When a free-standing 0.71 nm thick (111) film of Al3Sc [Pm-3m] (3 atomic layers, with 3.5 Cl atoms/nm² adsorbed in an ordered layer on the top face, 300 K, current along [10-1]) is calculated with DFT-r2SCAN (remark: not checked against measurements), the conductivity relative to bulk at the same constant relaxation time is 0.210.